{"compound": "the 180° domain wall on (100) in polar orthorhombic (Pca21) ZrO2", "system": "with the tetragonal pattern reversed and the polar layers in register, at -2% biaxial strain across the polar axis", "method": "LDA on r²SCAN+rVV10 geometries", "remark": "not checked against measurements", "domain wall energy density [mJ/m²]": 145.4, "barrier for the whole wall to move one step with oxygen crossing the cation plane [mJ/m²]": 52.6}